Calculated properties

Calculations on Cd substituting for Ga next to Si substituting for Ga in wurtzite GaN (P63mc, no. 186) (charge 0, C1 symmetry, local vibrational mode: the highest of 10 found about its light atoms, mainly a stretch of N-Si) with r2SCAN meta-GGA (remark: the defect has a further local mode, which wasn't calculated) yield an isotope shift of the harmonic wavenumber (³⁰Si in place of ²⁸Si at the defect's Si) of -6.5 cm-1 and an isotope shift of the harmonic wavenumber (¹⁵N in place of ¹⁴N at an N 1.73 Å from the defect's Si) of -20.0 cm-1.
Calculations on TiF4 + GeH4 → TiHF3 + GeH3F (gas-phase ligand exchange) with r2SCAN-D4//ωB97X-D3(BJ) (remark: not checked against measurements; the saddle lies below the separated products) yield an activation enthalpy at 298 K (from separated reactants, singlet path) of 133.9 kJ/mol.
With r2SCAN+rVV10, we obtain for single N adatom on a freestanding 1T-PtS2 monolayer (remark: the same atoms are lower as another defect; such values missed their lab check) a transition level above valence band (+1/0) of -0.03 eV, a transition level below conduction band (+1/0) of 2.09 eV, a transition level relative to the vacuum level (+1/0) of -6.71 eV, a transition level above valence band (0/-1) of 1.21 eV, a transition level below conduction band (0/-1) of 0.85 eV and a transition level relative to the vacuum level (0/-1) of -5.47 eV.
With HSEsol, we obtain for Al substituting for Mg next to a Mg vacancy in periclase (MgO) (lowest-energy configuration for each charge state) (remark: not checked against measurements) a relaxation volume (charge -1, Fermi level at the valence band top) of -2.3 Å³, a relaxation volume (charge -1, Fermi level at the conduction band bottom) of -12.4 Å³, a slope of the formation energy with tensile biaxial strain in the (001) plane (charge -1, Fermi level at the valence band top, minimum over orientations) of 29 meV/%, a slope of the formation energy with tensile biaxial strain in the (001) plane (charge -1, Fermi level at the valence band top, maximum over orientations) of 44 meV/%, a slope of the formation energy with tensile strain under uniaxial stress along [110] (charge -1, Fermi level at the valence band top, minimum over orientations) of 6 meV/% and a slope of the formation energy with tensile strain under uniaxial stress along [110] (charge -1, Fermi level at the valence band top, maximum over orientations) of 35 meV/%.
With transition-state theory on r2SCAN+rVV10, we obtain for the reaction O-H* + O-Zr(NMe2)3* → (O)2Zr(NMe2)2* + HNMe2 (later ligand exchange; following O-H* + Zr(NMe2)4 → O-Zr(NMe2)3* + HNMe2; the grafted Zr is bonded to one O and two OH of the surface) on hydroxylated (0001) surface of hexagonal La2O3 with 10.0 OH groups per nm² (cell cross-section 1.20 nm² parallel to the surface) (remark: this method missed its lab check on barriers) a log10 of the rate constant of crossing the barrier in s⁻¹ (100 °C) of 10.2, a log10 of the rate constant of crossing the barrier in s⁻¹ (200 °C) of 10.7, a log10 of the rate constant of crossing the barrier in s⁻¹ (300 °C) of 11.1 and a log10 of the rate constant of crossing the barrier in s⁻¹ (400 °C) of 11.3.
Calculations on Ge substituting for Si next to Zr substituting for Si in α-quartz SiO2 (charge -1, spin 1/2, about C1 symmetry, nucleus: Ge with 4 O at 1.80 to 1.95 Å, part of the defect and with the most spin) with PBEsol on HSE06 geometries (remark: a lower, rearranged state exists) yield a quadrupole coupling eQVzz/h of ⁷³Ge of 32.3 MHz and a net spin on the atom (in its Voronoi cell) of 0.494 electrons.
Calculations on a C atom (bonded to 3 H and N; one of 4 alike) of intact adsorbed W(NtBu)2(NMe2)2 on clean (0001) surface of ruthenium (adsorbed at an areal density of 0.63/nm²) with RPBE ΔSCF on r2SCAN+rVV10 geometries (remark: not checked against measurements; partly dissociated, with a bond stretched by over 18%; at best metastable, as a reacted form is lower) yield a core-level C 1s binding-energy shift (relative to C bonded to 3 H and N in gaseous W(NtBu)2(NMe2)2, after adding the adsorbate-free surface's work function) of -0.66 eV.
With LAK on r2SCAN geometries, we obtain for an O atom (bonded to 2 In and 2 Zn; 2.97 Å from the defect) at an O vacancy holding one H (charge +1; as H on metal; the missing O was bonded to 4 In; nearest metals In at 2.1 Å, In at 2.2 Å, In at 2.4 Å, In at 2.7 Å and Zn at 3.0 Å) in amorphous oxide with a metal composition of In:Ga:Zn = 2:1:3 (remark: such values missed their lab check; a learned potential made the glass) a quadrupole coupling C_Q of ¹⁷O of -3.46 MHz.
With DD-PBE0 on HSE06 geometries, we obtain for Y on Al's site next to Y on Al's site in alpha-Al2O3 (R-3c) (charge +1, spin 1/2, about C1 symmetry, nucleus: Al with 6 O at 1.82 to 2.01 Å, 2.01 Å from the atom with the most spin) a quadrupole coupling eQVzz/h of ²⁷Al of 7.11 MHz and a net spin on the atom (in its Voronoi cell) of 0.002 electrons.
Calculations on the reaction La-O + HCl → La-Cl + H-O of one molecule with one La-O bond in La2Si2O7 (amorphous) (for one 2.51 Å La–O linkage taken as typical, its attacked La having 7 bonds to O and its outgoing O having 1 to Si and 2 to La, at 97° and 136° to the linkage) with r2SCAN+rVV10 (remark: this method missed its lab check on reaction energies; a learned potential made the glass; other bonds change too; the search is unsure in glasses with a metal; the molecule falls apart with no barrier; the attacked bond doesn't fully break; includes a lasting rearrangement of the glass) yield a free energy of reaction (each gas at 1 bar, 25 °C) of 0.73 eV, a free energy of reaction (each gas at 1 bar, 400 °C) of 1.32 eV and a free energy of reaction (each gas at 1 bar, 900 °C) of 2.09 eV.
Calculations on the reaction O-H* + SiH2Cl2 → O-SiH2Cl* + HCl (first ligand exchange) on Ge(100)-(2×1) with one OH and one H per dimer, all OH on the same side of the dimer row (cell cross-section 1.28 nm² parallel to the surface) with transition-state theory on ωB97M-V//r2SCAN+rVV10 (remark: r2SCAN+rVV10 missed its lab check on barriers) yield a log10 of the rate constant of crossing the barrier in s⁻¹ (from the adsorbed state, 300 °C) of 10.9 and a log10 of the rate constant of crossing the barrier in s⁻¹ (from the adsorbed state, 400 °C) of 11.2.
With r2SCAN+rVV10, we obtain for single Hf atom on suspended single-layer GaS with one V_S in the top face (at its energetically most favourable site) (remark: a lower state that displaces an atom of the sheet isn't counted) a height above the sheet's mid-plane of 0.13 Å, a Bader charge of Hf of 1.33 e and a shortest Hf-S distance of 2.72 Å.
Calculations on an Al atom (bonded to 5 O at 1.84 to 2.12 Å and 1 As at 2.73 Å; bonded to the added O; 1.4 Å into the amorphous Al2O3 from the interface) at an As dangling bond (backed by one Al, one Ga and one In) with added OH (charge -1; spin moment 1 μB; 0.1 Å into the In0.5Ga0.5As from the interface) in a stack of Al2O3 on As-terminated In0.5Ga0.5As(001) with PBEsol ΔSCF on HSE06 geometries (remark: atoms' shifts narrowly missed their lab check; one small model of the interface; the alloy is an ordered stand-in; the mean of any spin-split line; the passivant doesn't stay bonded at the defect; the defect has rebonded away from its first site; the frozen core made Al's shifts 12% off in test molecules) yield a core-level Al 2p binding-energy shift (relative to the same atom without the defect) of -0.43 eV.
Calculations on gaseous MoH (name: molybdenum monohydride) with binary-encounter-Bethe (BEB) theory on G0W0 levels//ωB97X-D3(BJ) (remark: not checked against measurements) yield a peak total electron-impact ionization cross section of 7.72 Å² and an electron energy at the peak of the ionization cross section of 57 eV.
Calculations on AlH2Br adsorbed on the ZrAl3(110) surface, D0₂₃ structure, Al-terminated with rev-vdW-DF2 yield a shortest bond from adsorbate Al to surface Al of 2.64 Å, a shortest bond from adsorbate Al to surface Zr of 2.84 Å, a shortest bond from adsorbate H to surface Al of 1.76 Å, a Al-Br bond length within the adsorbate of 2.32 Å and a Al-H bond length within the adsorbate of 1.79 Å.
With G0W0@ωB97X-D3(BJ)//ωB97X-D3(BJ), we obtain for gaseous SiFBrI2 (name: bromofluorodiiodosilane) (remark: not checked against measurements) a binding energy of occupied level 12 (counted from the highest, with levels of like energy grouped) of 21.6 eV, a binding energy of occupied level 13 (counted from the highest, with levels of like energy grouped) of 22.4 eV, a binding energy of occupied level 14 (counted from the highest, with levels of like energy grouped) of 25.0 eV and a binding energy of occupied level 15 (counted from the highest, with levels of like energy grouped) of 37.8 eV.